HfCl4 adsorbate on clean α-quartz SiO2(0001), siloxane-terminated, 0.70 intact molecules per nm²
functional: r²SCAN+rVV10
adsorption-induced deformation energy of the surface: 0.01 eV
E_def(adsorbate): 0.01 eV
interaction energy (E_int) of the distorted fragments, adsorbate and surface: -0.41 eV
nonlocal dispersion component of E_ads: -0.29 eV
change in zero-point energy upon adsorption: 0.01 eV
largest harmonic wavenumber of the adsorbed species: 397 cm^-1

gaseous Ta(NtBu)F, name: (tert-butylimido)fluorotantalum
functional: r²SCAN-D4//ωB97X-D3(BJ)
relative electronic energy of the triplet (singlet = 0): 0.18 eV

Bi5ZnK6 (Pmmn, no. 59), r2SCAN-relaxed structure, a < c < b
functional: r2SCAN meta-GGA
remark: without dispersion, so weakly bound layers or chains may lie too far apart; its Fermi surface is small, so slight doping could change this greatly
mean Fermi velocity vF: 3.50 ×10⁵ m/s

delta-ZnCl2 (100), reaction Zn* + 2 Cl* + 2 N2H4(g) → Zn vacancy + ZnCl2(N2H4)2(g) at a top Zn atom (originally bonded to 4 Cl), lateral cell area of 1.82 nm²
functional: r²SCAN+rVV10
remark: not checked against measurements
total reaction energy per atom removed: 0.42 eV